DFT results

YGa on top of Si(001) was studied in DFT-r2SCAN, where its specific interfacial energy equals 0.09 J m⁻².
Within DFT-r2SCAN, Gd5Si3 on top of Si(001), with Be segregated at the interface is found to have a specific interfacial energy of 0.34 J m⁻².
NbPt2 on top of β-Ga2O3(010) was studied in DFT-r2SCAN, where its specific interfacial energy equals 1.36 J m⁻².
TiSi on Si(001), with segregated Ge was studied in DFT-r2SCAN, where its specific interfacial energy equals 1.54 J m⁻².
Within DFT-r2SCAN, ZrNi2Ga on AlN(000-1) is found to have a specific interfacial energy of 1.69 J m⁻².
Within DFT-r2SCAN, Zn on top of Si(111) is found to have a specific interfacial energy of 0.75 J m⁻².
Within DFT-r2SCAN, PdTe2 on CdZnTe2(110) is found to have a specific interfacial energy of 0.49 J m⁻².
Ba on top of H-terminated diamond(110) was studied in DFT-r2SCAN, where its specific interfacial energy equals -0.53 J m⁻².
Within DFT-r2SCAN, YIr2 on CdTe(110) is found to have a specific interfacial energy of 0.25 J m⁻².
C49-TiSi2 on top of α-Ga2O3(0001) was studied in DFT-r2SCAN, where its specific interfacial energy equals -2.62 J m⁻².
IrGe on InAlP2(001) was studied in DFT-r2SCAN, where its specific interfacial energy equals 0.86 J m⁻².
Rh2Si on top of c-BN(110) was studied in DFT-r2SCAN, where its specific interfacial energy equals 3.80 J m⁻².
Within DFT-r2SCAN, Cu2Sb on top of diamond(110) is found to have a specific interfacial energy of 4.28 J m⁻².
Sr5Ge3 on top of 3C-SiC(001) was studied in DFT-r2SCAN, where its specific interfacial energy equals 1.58 J m⁻².
Within DFT-r2SCAN, CaSi on top of BAs(110) is found to have a specific interfacial energy of -0.32 J m⁻².
Ta2Si on top of Si(001), with Li segregated at the interface was studied in DFT-r2SCAN, where its specific interfacial energy equals 1.28 J m⁻².